Relaxed structures from a DFT study of these cases:
- tetrakis(dimethylamido)hafnium adsorbed on a full inhibitor layer of aniline (bound by aniline → C6H6N* + H*; 3.6 per nm²) on bare CoSi2(111), ending in a Si-Co-Si trilayer
- the reaction Hf(NMe2)4 → Hf(NMe2)3* + NMe2* (Hf(NMe2)4 = tetrakis(dimethylamido)hafnium) at a full inhibitor layer of aniline (bound by aniline → C6H6N* + H*; 3.6 per nm²) on bare CoSi2(111), ending in a Si-Co-Si trilayer
- the reaction Hf(NMe2)4 → C8H23HfN4* + H* (by C-H scission; Hf(NMe2)4 = tetrakis(dimethylamido)hafnium) at a full inhibitor layer of aniline (bound by aniline → C6H6N* + H*; 3.6 per nm²) on bare CoSi2(111), ending in a Si-Co-Si trilayer
- the reaction [C6H5N]H* + Hf(NMe2)4 → [C6H5N]Hf(NMe2)3* + HNMe2 (Hf(NMe2)4 = tetrakis(dimethylamido)hafnium) at a full inhibitor layer of aniline (bound by aniline → C6H6N* + H*; 3.6 per nm²) on bare CoSi2(111), ending in a Si-Co-Si trilayer
- tetrakis(dimethylamido)hafnium adsorbed on a full inhibitor layer of aniline (bound by aniline → C6H6N* + H*; 3.6 per nm²), less one molecule per cell, on bare CoSi2(111), ending in a Si-Co-Si trilayer
- the reaction [C6H5N]H* + Hf(NMe2)4 → [C6H5N]Hf(NMe2)3* + HNMe2 (Hf(NMe2)4 = tetrakis(dimethylamido)hafnium) at a full inhibitor layer of aniline (bound by aniline → C6H6N* + H*; 3.6 per nm²), less one molecule per cell, on bare CoSi2(111), ending in a Si-Co-Si trilayer
- the reaction Hf(NMe2)4 → C8H23HfN4* + H* (by C-H scission; Hf(NMe2)4 = tetrakis(dimethylamido)hafnium) at a full inhibitor layer of aniline (bound by aniline → C6H6N* + H*; 3.6 per nm²), less one molecule per cell, on bare CoSi2(111), ending in a Si-Co-Si trilayer
- the reaction Hf(NMe2)4 → Hf(NMe2)3* + NMe2* (Hf(NMe2)4 = tetrakis(dimethylamido)hafnium) at a full inhibitor layer of aniline (bound by aniline → C6H6N* + H*; 3.6 per nm²), less one molecule per cell, on bare CoSi2(111), ending in a Si-Co-Si trilayer

They can include metastable forms and reference structures, such as a clean host or a free molecule. Learned potentials proposed many of the starting structures, and made any amorphous part.

A slab (C32Co27H52HfN8Si54), relaxed in r2SCAN+rVV10 with the first 27 atoms held:
174
Lattice="11.2586 0 0 -5.6293 9.7502 0 0 0 32.5" pbc="T T F"
Si 0 0 6
Si 3.753 0 6
Si 7.506 0 6
Si -1.876 3.25 6
Si 1.876 3.25 6
Si 5.629 3.25 6
Si -3.753 6.5 6
Si 0 6.5 6
Si 3.753 6.5 6
Co 0 2.167 6.766
Co 3.753 2.167 6.766
Co 7.506 2.167 6.766
Co -1.876 5.417 6.766
Co 1.876 5.417 6.766
Co 5.629 5.417 6.766
Co -3.753 8.667 6.766
Co 0 8.667 6.766
Co 3.753 8.667 6.766
Si 1.876 1.083 7.532
Si 5.629 1.083 7.532
Si 9.382 1.083 7.532
Si 0 4.333 7.532
Si 3.753 4.333 7.532
Si 7.506 4.333 7.532
Si -1.876 7.583 7.532
Si 1.876 7.583 7.532
Si 5.629 7.583 7.532
Si 0.009 2.167 9.027
Si 3.742 2.186 9.033
Si 7.501 2.165 9.042
Si -1.874 5.427 9.031
Si 1.873 5.406 9.027
Si 5.657 5.414 9.032
Si -3.764 8.671 9.029
Si -0.002 8.664 9.034
Si 3.763 8.672 9.032
Co 3.775 4.352 9.847
Co -1.885 7.598 9.847
Co 1.885 7.575 9.828
Co 1.879 1.087 9.863
Co 5.602 1.087 9.854
Co 9.395 1.096 9.853
Co -0.014 4.32 9.852
Co 7.534 4.32 9.878
Co 5.624 7.573 9.864
Si 0.003 0 10.632
Si 7.508 0.003 10.567
Si 1.883 3.26 10.61
Si 5.637 3.254 10.643
Si -0.002 6.494 10.607
Si 7.506 6.495 10.631
Si -1.855 3.238 10.69
Si 3.743 6.509 10.652
Si -1.895 9.749 10.665
Si 1.872 1.142 12.128
Si 5.557 1.072 12.119
Si 9.412 1.088 12.127
Si -0.02 4.305 12.13
Si 7.567 4.288 12.145
Si 3.801 4.397 12.098
Si 5.607 7.541 12.117
Si -1.858 7.611 12.102
Si 1.88 7.592 12.087
Co 7.468 0.024 12.845
Co 1.925 3.314 12.919
Co -0.021 6.514 12.914
Co 5.643 3.255 13.009
Co 7.507 6.458 12.997
Co 5.628 9.715 12.98
Co -1.817 3.215 13.118
Co 3.715 6.519 13.072
Co -1.926 9.735 13.081
Si -3.769 8.611 13.427
Si 3.762 2.242 13.533
Si -1.828 5.433 13.508
Si 1.793 5.459 13.477
Si 0.036 8.645 13.523
Si 3.665 8.732 13.486
Si 7.442 2.117 13.554
Si 5.663 5.395 13.567
Si 0.135 2.141 13.727
H 1.978 3.968 14.368
H -3.653 7.184 14.382
H -5.018 9.239 14.387
H 6.066 3.02 14.455
N 3.535 1.082 14.876
N 8.603 2.409 14.899
N 4.546 5.879 14.9
H 9.099 1.527 15.017
H 2.544 1.09 15.126
H 3.964 5.099 15.2
N 0.364 1.883 15.475
H -0.117 4.512 15.54
H 7.607 4.849 15.572
H 0.332 0.916 15.775
C 4.644 6.849 15.953
H 2.516 7.147 16.049
H -1.728 8.468 16.024
C 4.307 0.825 16.062
H 6.771 6.748 16.103
C 8.506 3 16.186
H 4.848 2.88 16.367
C 0.385 4.126 16.42
C 7.995 4.277 16.407
C 0.678 2.761 16.506
C 5.875 7.22 16.476
C 3.479 7.431 16.463
C -1.259 9.279 16.575
C 4.918 1.869 16.751
H 9.377 1.269 17.093
C 8.993 2.267 17.268
H 0.419 6.025 17.391
C 0.671 4.973 17.481
C 5.956 8.193 17.467
C 3.561 8.391 17.461
H 1.54 1.224 17.736
C 1.286 2.278 17.672
C 8.041 4.825 17.684
H 2.65 8.851 17.829
C -0.592 9.037 17.769
C 5.601 1.618 17.936
H 7.661 5.825 17.855
H -4.331 8.467 17.867
C 4.802 8.788 17.959
H -0.554 8.028 18.166
C 5.657 0.329 18.452
H 6.084 2.438 18.456
C 9.043 2.821 18.536
C 1.247 4.484 18.647
C 1.557 3.129 18.732
C 8.579 4.112 18.749
H 5.553 4.783 18.659
H 4.868 9.556 18.721
H 4.474 6.154 18.95
H 6.18 0.137 19.382
H 9.472 2.253 19.353
H 3.95 4.521 19.371
C 4.817 5.197 19.364
H 2.202 0.059 19.527
H 1.454 5.148 19.475
H 2.026 2.732 19.626
H -2.547 7.483 19.554
H -2.62 4.562 19.732
H 1.973 7.617 19.877
H 8.607 0.2 20.169
C -3.873 9.643 20.521
H 0.83 0.474 20.567
C -2.907 7.463 20.596
H 6.521 3.595 20.733
N 5.371 5.372 20.696
N -4.116 8.242 20.771
H 2.597 6.341 20.936
H -3.081 6.417 20.866
C 2.401 7.414 20.874
N 3.616 8.162 21.109
C 3.371 9.583 21.132
H -2.086 7.838 21.227
H 2.457 0.325 21.252
H 9.919 0.391 21.344
C 5.736 4.115 21.304
H 4.876 3.428 21.359
Hf 5.445 7.281 21.389
H 1.625 7.657 21.618
H 8.266 0.112 21.904
H 6.104 4.279 22.319
N 5.718 7.004 23.378
H -3.491 7.427 23.485
H 3.685 6.53 23.632
C 6.946 7.113 24.132
C 4.606 6.607 24.218
H 7.223 6.154 24.595
H 4.784 5.628 24.689
H -4.4 7.849 24.946
H 4.424 7.331 25.026

A slab (C32Co27H52HfN8Si54), relaxed in r2SCAN+rVV10 with the first 27 atoms held:
174
Lattice="11.2586 0 0 -5.6293 9.7502 0 0 0 32.5" pbc="T T F"
Si 0 0 6
Si 3.753 0 6
Si 7.506 0 6
Si -1.876 3.25 6
Si 1.876 3.25 6
Si 5.629 3.25 6
Si -3.753 6.5 6
Si 0 6.5 6
Si 3.753 6.5 6
Co 0 2.167 6.766
Co 3.753 2.167 6.766
Co 7.506 2.167 6.766
Co -1.876 5.417 6.766
Co 1.876 5.417 6.766
Co 5.629 5.417 6.766
Co -3.753 8.667 6.766
Co 0 8.667 6.766
Co 3.753 8.667 6.766
Si 1.876 1.083 7.532
Si 5.629 1.083 7.532
Si 9.382 1.083 7.532
Si 0 4.333 7.532
Si 3.753 4.333 7.532
Si 7.506 4.333 7.532
Si -1.876 7.583 7.532
Si 1.876 7.583 7.532
Si 5.629 7.583 7.532
Si 0.008 2.167 9.027
Si 3.744 2.185 9.032
Si 7.501 2.164 9.04
Si -1.874 5.427 9.03
Si 1.872 5.407 9.027
Si 5.656 5.414 9.032
Si -3.764 8.671 9.028
Si -0.001 8.666 9.033
Si 3.761 8.675 9.031
Co 3.773 4.351 9.846
Co -1.884 7.598 9.845
Co 1.884 7.577 9.827
Co 1.879 1.088 9.862
Co 5.604 1.088 9.852
Co 9.395 1.098 9.856
Co -0.016 4.32 9.853
Co 7.533 4.321 9.879
Co 5.623 7.574 9.862
Si 0.002 0.001 10.632
Si 7.508 0.004 10.575
Si 1.882 3.26 10.609
Si 5.636 3.254 10.641
Si -0.002 6.495 10.607
Si 7.507 6.496 10.629
Si 3.735 0 10.664
Si -1.857 3.238 10.696
Si 3.743 6.51 10.652
Si 1.871 1.144 12.128
Si 5.56 1.07 12.117
Si 9.412 1.091 12.132
Si -0.021 4.304 12.132
Si 7.569 4.287 12.147
Si 3.8 4.396 12.096
Si 5.607 7.542 12.116
Si -1.856 7.611 12.1
Si 1.88 7.595 12.087
Co 7.469 0.025 12.854
Co 1.924 3.315 12.92
Co -0.02 6.514 12.914
Co 5.644 3.254 13.006
Co 7.508 6.457 12.992
Co 5.629 9.716 12.978
Co -1.818 3.216 13.128
Co 3.713 6.519 13.067
Co -1.925 9.733 13.076
Si -3.768 8.611 13.421
Si 3.762 2.24 13.527
Si -1.826 5.435 13.512
Si 1.793 5.459 13.473
Si 0.038 8.645 13.528
Si 3.666 8.733 13.49
Si 7.442 2.118 13.566
Si 5.662 5.396 13.561
Si 0.137 2.14 13.736
H 1.977 3.959 14.369
H -3.637 7.188 14.374
H -5.015 9.238 14.383
H 6.056 3.028 14.456
N 3.534 1.079 14.869
N 8.596 2.423 14.916
N 4.54 5.88 14.89
H 9.094 1.544 15.049
H 2.544 1.086 15.121
H 3.962 5.1 15.195
N 0.373 1.875 15.484
H -0.111 4.498 15.542
H 7.565 4.86 15.543
H 0.333 0.908 15.784
C 4.626 6.862 15.932
H 2.493 7.122 16.036
H -1.736 8.463 16.015
C 4.309 0.818 16.051
H 6.755 6.811 16.062
C 8.491 3.036 16.192
H 4.856 2.871 16.357
C 0.39 4.118 16.425
C 7.959 4.308 16.389
C 5.852 7.264 16.44
C 3.453 7.426 16.444
C 0.684 2.753 16.518
C -1.26 9.27 16.562
C 4.926 1.859 16.738
H 9.384 1.336 17.14
C 8.984 2.331 17.292
H 0.417 6.022 17.384
C 5.919 8.249 17.421
C 3.522 8.394 17.434
C 0.669 4.971 17.482
C 1.289 2.276 17.69
C 7.984 4.878 17.657
H 1.549 1.224 17.765
H 7.579 5.871 17.805
H -4.371 8.553 17.802
H 2.603 8.837 17.805
C -0.588 9.025 17.753
C 5.615 1.604 17.919
C 4.758 8.82 17.921
H -0.561 8.017 18.153
C 5.669 0.314 18.433
H 6.103 2.421 18.436
H 5.461 4.816 18.53
C 9.013 2.909 18.551
C 1.553 3.136 18.745
C 8.525 4.195 18.74
C 1.241 4.489 18.653
H 4.817 9.587 18.683
H 4.442 6.217 18.88
C 4.787 5.257 19.278
H 6.191 0.12 19.363
H 9.442 2.359 19.381
H 3.91 4.599 19.357
H -2.894 9.077 19.411
H 1.447 5.158 19.479
H 2.024 2.747 19.642
H -3.023 7.316 19.594
H 8.557 4.664 19.716
H 8.498 0.094 19.991
H 1.994 7.513 19.95
C -3.014 8.261 20.14
H 6.473 3.581 20.54
N 5.442 5.429 20.564
H -2.11 8.279 20.772
H 1.319 0.784 20.928
C 2.448 7.394 20.949
N -4.215 8.409 20.922
C 3.316 9.613 20.972
H 9.841 0.481 21.076
H 2.689 6.332 21.07
N 3.632 8.212 21.103
C 5.771 4.153 21.164
H 4.874 3.527 21.294
Hf 5.432 7.275 21.42
C -4.247 9.68 21.62
H 8.223 0.194 21.735
H 1.675 7.646 21.693
H 6.229 4.298 22.145
H 2.274 0.074 22.249
H -5.116 9.739 22.292
N 5.63 6.938 23.414
H -3.557 7.249 23.521
H 3.573 6.588 23.674
C 6.861 6.997 24.172
C 4.497 6.623 24.259
H 7.087 6.034 24.655
H 4.616 5.646 24.752
H -4.447 7.752 24.971
H 4.357 7.374 25.051

A slab (C26Co27H45HfN7Si54), relaxed in r2SCAN+rVV10 with the first 27 atoms held:
160
Lattice="11.2586 0 0 -5.6293 9.7502 0 0 0 30" pbc="T T F"
Si 0 0 6
Si 3.753 0 6
Si 7.506 0 6
Si -1.876 3.25 6
Si 1.876 3.25 6
Si 5.629 3.25 6
Si -3.753 6.5 6
Si 0 6.5 6
Si 3.753 6.5 6
Co 0 2.167 6.766
Co 3.753 2.167 6.766
Co 7.506 2.167 6.766
Co -1.876 5.417 6.766
Co 1.876 5.417 6.766
Co 5.629 5.417 6.766
Co -3.753 8.667 6.766
Co 0 8.667 6.766
Co 3.753 8.667 6.766
Si 1.876 1.083 7.532
Si 5.629 1.083 7.532
Si 9.382 1.083 7.532
Si 0 4.333 7.532
Si 3.753 4.333 7.532
Si 7.506 4.333 7.532
Si -1.876 7.583 7.532
Si 1.876 7.583 7.532
Si 5.629 7.583 7.532
Si 7.495 2.146 9.038
Si 0.019 2.157 9.048
Si 3.753 2.176 9.04
Si -1.872 5.433 9.044
Si 1.889 5.421 9.031
Si 5.632 5.421 9.036
Si -3.76 8.672 9.035
Si 0.015 8.671 9.033
Si 3.754 8.667 9.027
Co 9.395 1.078 9.837
Co 0.009 4.332 9.83
Co 7.505 4.323 9.826
Co -1.871 7.614 9.842
Co 1.891 7.585 9.838
Co 1.895 1.075 9.878
Co 5.607 1.074 9.874
Co 3.767 4.347 9.857
Co 5.616 7.579 9.853
Si 0.006 0 10.636
Si 7.513 0.003 10.626
Si -1.863 3.242 10.584
Si 1.882 3.249 10.618
Si 5.632 3.248 10.638
Si -3.749 6.501 10.583
Si 0.005 6.506 10.613
Si 3.747 -0.001 10.716
Si 3.747 6.508 10.665
Si 9.439 1.073 12.124
Si -0.002 4.336 12.113
Si 7.556 4.285 12.089
Si 3.804 4.392 12.117
Si 5.616 7.539 12.122
Si -1.857 7.597 12.116
Si 1.894 7.598 12.105
Si 1.872 1.118 12.166
Si 5.608 1.081 12.156
Co 7.494 0.024 12.926
Co -1.837 3.23 12.884
Co 1.903 3.295 12.932
Co -0.008 6.515 12.917
Co 7.512 6.458 12.871
Co 5.644 3.258 12.994
Co 5.639 9.714 12.978
Co 3.724 6.517 13.075
Co -1.905 9.718 13.131
Si 3.761 2.239 13.538
Si -1.871 5.4 13.515
Si 1.795 5.448 13.499
Si -3.774 8.559 13.49
Si 3.692 8.736 13.518
Si 7.559 2.164 13.551
Si 5.709 5.403 13.58
Si 0.051 8.633 13.552
Si 0.02 2.16 13.743
H 6.219 2.979 14.421
H 1.965 3.924 14.38
H -5.036 9.272 14.392
N 3.58 1.095 14.903
N 4.557 5.898 14.88
H 2.602 1.077 15.195
H 3.982 5.124 15.205
N 0.18 1.915 15.495
H 0.075 4.582 15.706
H 0.017 0.956 15.779
C 4.718 6.872 15.922
H 7.538 4.545 16.021
H 6.834 6.666 15.969
H -1.178 8.572 15.982
C 4.421 0.959 16.067
H 2.61 7.268 16.087
H -2.129 3.823 16.288
H 4.498 3.071 16.438
H -2.637 6.84 16.404
C 5.985 7.189 16.385
C 0.697 2.694 16.524
C 0.595 4.09 16.521
C 3.599 7.507 16.467
C -0.847 9.448 16.528
C 4.81 2.09 16.779
C 8.231 4.191 16.803
H -1.093 6.099 16.752
C -2.056 6.365 17.207
H 7.754 3.326 17.279
C 6.15 8.159 17.368
C 3.766 8.463 17.46
H 1.475 1.002 17.6
C 1.357 2.08 17.602
C 1.106 4.835 17.576
H 0.998 5.914 17.562
H -4.108 8.386 17.723
C -0.081 9.319 17.681
N -2.727 5.22 17.776
C 5.566 1.959 17.938
C 5.042 8.8 17.907
H 2.896 8.967 17.866
H -1.875 7.115 17.98
H 0.2 8.33 18.027
C 5.945 0.699 18.387
H 5.856 2.843 18.496
H 9.449 2.181 18.605
H 5.516 5.949 18.614
C 1.857 2.831 18.653
C 1.726 4.217 18.655
H 5.167 9.555 18.674
H 4.432 4.573 18.878
H 6.539 0.604 19.29
C 5.106 5.286 19.377
H 2.362 2.33 19.471
H 2.109 4.805 19.479
C 9.614 2.055 19.679
Hf 8.162 4.856 19.739
H -0.564 1.915 19.825
H 9.117 1.12 19.991
H 4.481 5.896 20.049
N 6.164 4.611 20.099
N 9.123 3.192 20.421
H -0.498 5.837 20.444
H -0.68 7.599 20.357
H 4.975 2.954 20.674
N -2.47 6.522 20.717
H -2.945 8.58 20.732
C -1.039 6.692 20.87
C 5.623 3.73 21.114
H -4.288 7.481 21.103
C -3.217 7.641 21.241
H 6.423 3.223 21.659
C 9.397 3.067 21.838
H 5.012 4.283 21.843
H -0.743 6.776 21.927
H -0.784 2.968 22.038
H 8.902 2.185 22.275
H -3.032 7.794 22.315
H -2.217 3.948 22.383

A slab (C26Co27H45HfN7Si54), relaxed in r2SCAN+rVV10 with the first 27 atoms held:
160
Lattice="11.2586 0 0 -5.6293 9.7502 0 0 0 30" pbc="T T F"
Si 0 0 6
Si 3.753 0 6
Si 7.506 0 6
Si -1.876 3.25 6
Si 1.876 3.25 6
Si 5.629 3.25 6
Si -3.753 6.5 6
Si 0 6.5 6
Si 3.753 6.5 6
Co 0 2.167 6.766
Co 3.753 2.167 6.766
Co 7.506 2.167 6.766
Co -1.876 5.417 6.766
Co 1.876 5.417 6.766
Co 5.629 5.417 6.766
Co -3.753 8.667 6.766
Co 0 8.667 6.766
Co 3.753 8.667 6.766
Si 1.876 1.083 7.532
Si 5.629 1.083 7.532
Si 9.382 1.083 7.532
Si 0 4.333 7.532
Si 3.753 4.333 7.532
Si 7.506 4.333 7.532
Si -1.876 7.583 7.532
Si 1.876 7.583 7.532
Si 5.629 7.583 7.532
Si 7.496 2.146 9.036
Si 0.013 2.16 9.047
Si 3.754 2.177 9.041
Si -1.874 5.429 9.044
Si 1.892 5.422 9.033
Si 5.635 5.419 9.034
Si -3.76 8.67 9.036
Si 0.016 8.673 9.035
Si 3.754 8.666 9.027
Co 9.392 1.077 9.836
Co 0.008 4.333 9.832
Co 7.504 4.319 9.829
Co -1.87 7.609 9.836
Co 1.893 7.586 9.843
Co 1.889 1.078 9.867
Co 5.61 1.079 9.876
Co 3.773 4.349 9.862
Co 5.615 7.575 9.85
Si 7.51 0.004 10.632
Si -1.863 3.241 10.594
Si 1.885 3.25 10.613
Si -3.748 6.498 10.585
Si 0.005 6.506 10.615
Si -5.626 9.748 10.629
Si 5.634 3.248 10.653
Si 3.747 6.508 10.672
Si -1.884 9.749 10.703
Si 1.866 1.129 12.147
Si 9.434 1.073 12.12
Si 0 4.338 12.117
Si 7.558 4.281 12.093
Si 3.813 4.393 12.125
Si 5.614 7.535 12.118
Si -1.855 7.593 12.109
Si 1.892 7.599 12.113
Si 5.603 1.081 12.161
Co 7.49 0.026 12.933
Co -1.831 3.227 12.893
Co 1.914 3.298 12.923
Co -0.008 6.517 12.921
Co 7.515 6.455 12.871
Co 5.646 3.258 13.021
Co 5.638 9.718 12.968
Co 3.731 6.517 13.086
Co -1.926 9.721 13.092
Si -1.875 5.4 13.529
Si 1.799 5.449 13.501
Si -3.781 8.554 13.457
Si 3.691 8.741 13.522
Si 3.767 2.233 13.558
Si 7.568 2.165 13.561
Si 5.724 5.407 13.6
Si 0.038 8.639 13.566
Si 0.024 2.151 13.739
H 6.226 2.978 14.443
H 1.972 3.935 14.373
H -5.024 9.284 14.376
N 3.473 1.047 14.87
N 4.58 5.909 14.901
H 2.471 1.073 15.077
H 4.004 5.134 15.225
N 0.276 1.92 15.484
H -0.065 4.574 15.518
H 0.135 0.97 15.806
C 4.696 6.9 15.932
H 6.833 6.912 15.935
H -1.928 8.369 15.9
C 4.172 0.706 16.08
H 2.567 7.101 16.132
H 7.319 4.553 16.198
H -2.189 4.779 16.297
C 0.415 4.173 16.403
C 5.939 7.335 16.373
H 4.755 2.721 16.519
C 0.624 2.793 16.509
C 3.534 7.432 16.496
C -1.469 9.132 16.523
H 7.652 2.056 16.691
H 9.388 2.372 16.73
C 4.766 1.691 16.86
C 8.152 4.722 16.904
C 8.479 2.383 17.341
H 0.592 6.09 17.327
C 0.775 5.026 17.439
H -3.257 5.701 17.373
C 6.021 8.315 17.358
C 3.622 8.405 17.482
C 1.204 2.298 17.688
H -4.258 8.641 17.695
C -0.896 8.803 17.743
H 1.395 1.233 17.778
N 8.229 3.69 17.908
H 5.452 4.645 17.912
H 2.711 8.825 17.895
C 4.868 8.857 17.912
C 5.346 1.355 18.079
H 8.585 1.638 18.136
H -0.926 7.773 18.084
C 5.331 0.039 18.524
C 1.35 4.529 18.602
H 5.803 2.132 18.683
C 1.558 3.156 18.717
H 4.937 9.632 18.667
C 4.974 4.798 18.883
H 4.556 5.817 18.89
H 4.132 4.097 18.96
H 1.639 5.199 19.403
H 0.147 9.534 19.479
H 2.016 2.748 19.612
Hf 7.911 4.207 19.843
H -2.593 8.036 19.839
N 5.936 4.612 19.945
H -0.959 2.807 20.008
H -4.131 7.177 20.025
H -0.471 6.779 20.287
N -2.434 5.983 20.352
C -3.115 7.259 20.419
H 9.918 1.182 20.575
C 9.838 2.249 20.835
H -0.584 5.109 20.844
C -1.09 6.079 20.873
N 8.458 2.647 21.028
C 5.385 4.902 21.251
H 4.998 5.931 21.311
H 4.56 4.222 21.511
H -3.183 7.631 21.455
H -0.802 2.417 21.73
H 7.796 0.79 21.779
H -1.076 6.433 21.916
C 7.788 1.861 22.033
H 6.152 4.798 22.03
H 6.745 2.171 22.131
H 8.264 1.959 23.02

A slab (C26Co27H45HfN7Si54), relaxed in r2SCAN+rVV10 with the first 27 atoms held:
160
Lattice="11.2586 0 0 -5.6293 9.7502 0 0 0 30" pbc="T T F"
Si 0 0 6
Si 3.753 0 6
Si 7.506 0 6
Si -1.876 3.25 6
Si 1.876 3.25 6
Si 5.629 3.25 6
Si -3.753 6.5 6
Si 0 6.5 6
Si 3.753 6.5 6
Co 0 2.167 6.766
Co 3.753 2.167 6.766
Co 7.506 2.167 6.766
Co -1.876 5.417 6.766
Co 1.876 5.417 6.766
Co 5.629 5.417 6.766
Co -3.753 8.667 6.766
Co 0 8.667 6.766
Co 3.753 8.667 6.766
Si 1.876 1.083 7.532
Si 5.629 1.083 7.532
Si 9.382 1.083 7.532
Si 0 4.333 7.532
Si 3.753 4.333 7.532
Si 7.506 4.333 7.532
Si -1.876 7.583 7.532
Si 1.876 7.583 7.532
Si 5.629 7.583 7.532
Si 0.009 2.165 9.009
Si 3.755 2.194 9.033
Si 7.518 2.168 9.015
Si -1.874 5.393 9.021
Si 5.639 5.406 9.04
Si -3.767 8.664 9.023
Si -0.001 8.671 9.044
Si 1.88 5.413 9.068
Si 3.753 8.663 9.07
Co 1.879 1.099 9.812
Co 5.628 1.105 9.809
Co 9.404 1.117 9.833
Co -0.013 4.296 9.847
Co -1.887 7.571 9.794
Co 3.771 4.349 9.884
Co 7.521 4.312 9.862
Co 5.63 7.559 9.858
Co 1.87 7.585 9.978
Si 3.749 0.002 10.53
Si -0.034 6.463 10.542
Si 7.52 0.048 10.555
Si -1.873 3.248 10.647
Si 1.886 3.241 10.615
Si 5.645 3.244 10.622
Si -3.738 6.478 10.599
Si -5.614 9.749 10.58
Si 3.767 6.5 10.74
Si -1.857 7.546 12.039
Si 1.923 1.093 12.073
Si 5.605 1.069 12.067
Si 9.425 1.091 12.078
Si -0.029 4.329 12.108
Si 7.592 4.287 12.127
Si 5.702 7.514 12.126
Si 3.838 4.319 12.163
Co 0.103 6.57 12.844
Co -1.921 9.737 12.796
Co -3.691 6.455 12.911
Co -5.588 9.726 12.905
Co 1.854 9.65 12.868
Co 1.885 3.23 12.958
Co 5.656 3.21 12.979
Co 9.392 3.222 13.093
Co 3.803 6.497 13.164
Si 3.806 8.697 13.232
Si 1.896 5.368 13.281
Si 7.482 2.059 13.432
Si -0.158 8.738 13.435
Si 0.092 2.095 13.499
Si -1.791 5.492 13.524
Si -3.693 8.605 13.516
Si 5.765 5.365 13.559
Si 3.781 2.112 13.651
Si 1.843 7.614 14.011
H -4.986 9.48 14.341
H 6.265 2.873 14.384
H 1.872 4.053 14.357
N -0.964 2.453 14.899
H 9.645 1.682 15.04
N 4.801 5.894 14.999
H 2.87 0.949 15.403
N 3.519 1.733 15.39
H 4.272 5.123 15.4
N 1.721 7.727 15.796
H 4.053 8.324 15.798
H 7.182 0.064 15.874
C 5.397 6.692 16.032
C -0.732 3.101 16.139
H 5.517 3.423 16.095
H 1.741 5.651 16.112
H 1.374 2.685 16.171
H 8.468 3.624 16.379
H 6.964 5.28 16.412
C 4.895 7.947 16.362
C 1.624 8.938 16.528
C 4.015 1.976 16.637
C 0.54 3.114 16.715
C 6.528 6.226 16.708
C 1.748 6.602 16.652
C -1.811 3.639 16.845
C 5.054 2.89 16.915
H 0.71 8.972 17.179
H 2.542 9.128 17.157
H 0.849 6.546 17.318
H 2.681 6.558 17.279
C 5.492 8.72 17.355
H 2.643 0.59 17.546
H 5.106 9.712 17.571
C 3.452 1.287 17.738
C 7.111 6.985 17.713
C 0.725 3.649 17.986
C -4.664 8.233 18.045
C -1.621 4.16 18.118
C 5.504 3.077 18.214
H -3.263 6.612 18.216
H 1.718 3.632 18.424
H 6.309 3.785 18.389
C -0.352 4.172 18.694
H -2.47 4.548 18.67
H -0.873 7.023 18.669
H 7.369 0.979 18.794
H 9.07 1.484 18.751
H 4.394 6.647 18.787
H -4.201 8.827 18.825
C 3.894 1.507 19.028
Hf 1.944 7.937 19.048
H 3.976 4.949 19.075
C 4.935 2.398 19.29
C 8.304 0.994 19.366
H -1.784 8.363 19.369
C 3.996 5.944 19.531
C -1.017 7.607 19.583
H -0.208 4.574 19.69
H 3.41 0.982 19.846
N 3.08 9.406 19.772
N 2.676 6.351 19.997
N 0.219 8.234 20.017
H 10.72 0.187 20.105
H 8.118 1.634 20.241
H 5.284 2.565 20.302
H -1.413 6.923 20.349
H 4.719 5.923 20.359
C 4.258 9.426 20.608
H 2.113 4.45 20.717
H 4.574 8.412 20.851
C 2.177 5.496 21.048
H -0.749 9.732 21.146
C 0.04 8.979 21.249
H 1.185 5.825 21.363
H 9.693 0.215 21.546
H 0.965 9.485 21.525
H 2.842 5.519 21.922
H -0.245 8.307 22.071
